First-principles data

P63mc AlN(0001)B on F-43m SiC(111)A, fit 2 by r²SCAN+rVV10 -> work of separation 7.19 J/m², d_min (film–substrate) 1.82 Å, interface dipole (ID) -1.69 eV
Tl2Ga4O9 in P63/mcm by derived from HSE06 and from an estimate of the branch point (r²SCAN+rVV10) -> EBP − E_CBM (shifted) 0.65 eV